α-PdCl2(110), reaction Pd* + 2 Cl* + 2 H2O(g) → Pd vacancy + Pd(OH)2(g) + 2 HCl(g) at a top Pd atom (originally bonded to 4 Cl), 1.55 nm² cell | HSE06-D3(BJ)//r²SCAN+rVV10 (remark: r2SCAN+rVV10 missed its lab check on which materials etch) | overall reaction energy per removed atom 7.39 eV
the aqueous cleavage of the Si-N bond of Si(CH3)(NH2)2-NHSiH3 (a cluster model of SiCN) by OH⁻ with N(CH3)4⁺, 3 further explicit waters, etchant at 1 mol/L, its parts already together, associative path | LC-ωPBE-D3(BJ)/SMD//B3LYP-D4 (remark: this method missed its lab check; ωB97M-V's Si-N barriers are far below those from measured etch rates) | Gibbs energy of activation at 25 °C taken as the largest increase from the reactants or any preceding minimum 74.1 kJ mol⁻¹ | decadic logarithm of the Eyring–Polanyi rate per bond in s⁻¹ at 25 °C with the pre-formed etchant complex at 1 mol dm⁻³ -0.2
O interstitial near the interface of SiO₂ on the (0001) and (000-1) faces of 4H-SiC, model 3, 5.6 Å inside 4H-SiC at interface 1 with SiO₂ (Si face, (0001)), bonds to 1 C plus 2 Si in the +2 charge state and to 4 Si in the -2 charge state | HSE06 (remark: one site in one model; one charge is only metastable; a charge may be bound only by the small cell; this method missed its lab check) | ε_vert(-1 → 0) − E_VBM of 4H-SiC 3.15 eV | reorganization energy in the final charge state, q = -1 → 0 0.44 eV | mass-weighted displacement ΔQ between charge states 0 and -1 1.0 amu^½ Å
Co(0001) surface, no adsorbates or surface termination groups, reaction ZnEt* → Zn* + Et* (further dissociation; following ZnEt2 → ZnEt* + Et*; the grafted Zn is bonded to three Co of the surface), in-plane supercell area 0.84 nm² | r²SCAN+rVV10 | transition-state interatomic distance of the Zn–C bond broken in the reaction 2.49 Å | lower bound on ν_imag at the transition state 97 cm⁻¹
reaction Ti(CH3)2(Cp)* → Ti(CH3)(Cp)* + CH3* on Si/Ti-terminated C54-TiSi2(131) (axes a < b < c) | rev-vdW-DF2 (remark: this method puts whole depositions too far uphill) | energy of reaction with all species adsorbed separately -0.47 eV
(0001)-oriented β-Si₃N₄ with 6.0 NH₂ and 6.0 NH surface species per nm², band of the bend of NH bonded to Ru and Si (mixed with the bend of NH bonded to two Si; rock of CH2 bonded to two C; the lower in wavenumber of 2 such; one mode per cell) at the reacting site after the step N-H* + Ru(EtCp)(dmpd) → N-Ru(EtCp)* + Hdmpd (dmpd = 2,4-dimethylpentadienyl), 1.5 nm² per periodic cell | rev-vdW-DF2 (remark: not checked against measurements; the product may have lower forms) | surface-normal component of the infrared intensity per cell 1.0 km/mol
hydroxylated (-111) face of monoclinic-phase ZrO₂ bearing 4.5 bridging OH groups per square nanometer, S atom (bonded to H and C, and to Zr of the surface; donating an H bond to O) of intact adsorbed HexSH, surface coverage 0.75 nm⁻² | r²SCAN ΔSCF on r²SCAN+rVV10 geometries (remark: its lab check passed, but had no case like this; at best metastable, as a reacted form is lower) | S 2p3/2 BE (vs. E_vac of the adsorbate-free surface, one-point calibration to experiment) 168.28 eV
a-InGaZnO (In:Ga:Zn = 1:4:1), Ga atom (bonded to 4 O; to 5 O without the defect; 2.18 Å from the defect) at an O vacancy with one H 2.5 Å away (charge +1; as H on metal; the missing O was bonded to 3 Ga; the metals nearest to the vacant site are Ga at 1.8 Å, Ga at 2.2 Å, Ga at 2.3 Å, Zn at 2.8 Å and Ga at 3.1 Å) | LAK on r²SCAN geometries (remark: such values missed their lab check; a learned potential made the glass) | C_Q(⁷¹Ga) 17.9 MHz
GaAs in No. 216, Sn substituting for Ga at the Ga-core Lomer edge dislocation, Burgers vector 1/2⟨110⟩, line along ⟨110⟩, glide plane (001), core structure: 5/7 ring, one defect per 16.0 Å of line | HSE06 on r²SCAN geometries (remark: the same calculation in r2SCAN missed its lab check in Si; includes the potential of a charged line, which depends on the cell; the crystal between the cell's cores is strongly sheared) | binding energy to the dislocation (positive = attractive) at a Fermi level 0.28 eV above the VBM 0.84 eV | binding energy to the dislocation (positive = attractive) at a Fermi level 0.69 eV above the VBM 0.84 eV
m-HfO₂, C at the O position next to La at the Hf position, charge +3, at a 3-fold site of O, C1 symmetry, local vibrational mode: the 3rd highest of 3 | r2SCAN (remark: its lab check passed, but had no case like this; may lie within the host's longitudinal optical band) | ¹²C→¹³C isotope shift of the harmonic frequency for the defect's C atom -4.5 cm⁻¹
Pt in place of one Ti atom 1.1 Å below the Si/Ti-terminated Ti5Si3(0001) surface | BEEF-vdW on rescaled rev-vdW-DF2 geometries (remark: the same calculation in rev-vdW-DF2 missed its lab check on pure metals) | ΔE_sub (Pt from Pt(s), Ti to Ti(s)) 0.06 eV | seg. energy (ref. like site at depth 3.8 Å, negative favors this site) -0.12 eV
Pt(111) (clean surface), ordered monolayer of the sulfonic acid C12H26O3S (R-SO3H → RSO3* + ½ H2, R = dodecyl), coverage 3.75 molecules nm⁻², 1 per surface cell | optB88-vdW on rev-vdW-DF2 geometries (remark: not checked against measurements) | energy of reaction per attached molecule starting from the unfunctionalised substrate and the gas (negative if downhill) -1.89 eV
a-InGaZnO (In:Ga:Zn = 10:1:1), O atom (bonded to 4 In at 2.14 to 2.31 Å), sample 5, generated by quenching, no defect introduced | r2SCAN (remark: such values missed their lab check; a learned potential made the glass) | ¹⁷O C_Q 2.75 MHz | quadrupolar asymmetry parameter ηQ 0.89
Ga dangling bond (backed by three N) with added NH2 near the interface of Al2O3 on Al0.25Ga0.75N(0001), interface 1 (Al₂O₃ on Ga-polar Al₀.₂₅Ga₀.₇₅N(0001)), 0.8 Å into the Al₀.₂₅Ga₀.₇₅N | r2SCAN (remark: one site in one model; the site was built around H, so may be tight; a lower structure may be missing; the passivant also bonds to other atoms; its depth differs with its charge; not checked against measurements) | passivation energy relative to molecular N₂ and H₂, EF at Al₀.₂₅Ga₀.₇₅N mid-gap, negative when exothermic -0.86 eV | passivation energy ΔE_pass with NH₃ as precursor and 1/2 H₂ as by-product (negative = exothermic), EF at midgap of Al₀.₂₅Ga₀.₇₅N 0.13 eV
surface reaction CH₃CH₂OH(ad) → CH₂CH₂OH(ad) + H(ad) on ethylbenzene-modified Mo(110) (1.7 molecules nm⁻²), 1.75 nm² cell, PhEt: ethylbenzene | rev-vdW-DF2 (remark: not checked against measurements; the search may have missed a lower arrangement of the layer) | energy of reaction with all species adsorbed separately -0.48 eV
a-In-Zn-O (cation ratio In:Zn = 2:1), In atom (bonded to 6 O; 2.90 Å from the defect) at interstitial H (charge +1; as a hydroxyl; nearest metals In at 2.6 Å, In at 2.7 Å, In at 2.7 Å, Zn at 2.8 Å and In at 2.9 Å) | LAK on r²SCAN geometries (remark: such values missed their lab check, which had only other elements; a learned potential made the glass; includes a lasting rearrangement of the glass) | C_Q (e²qQ/h) of ¹¹⁵In -83 MHz